Calculated properties

crystal; system; functional; remark; lower limit of log10 of the uptake rate on Mo(110) over that on SiO2 (150 °C); upper limit of log10 of the uptake rate on Mo(110) over that on SiO2 (150 °C)
clean (110) surface of molybdenum in comparison with amorphous SiO2 bearing 4.1 OH per square nanometer; initial uptake of Hf(NO3)4 with no inhibitor, at 10 Pa precursor; transition-state theory on r2SCAN+rVV10 (no better than guessing on published processes); "this method missed its lab check on sticking probabilities; first steps on ideal surfaces, not a film's selectivity; one patch of a glass that a learned potential made; the limits are for a further step that takes 1 s or no time; the slab has a lower form; this approach missed its lab check on selectivity; uptake on Mo(110) may be too high"; 0.0; 1.8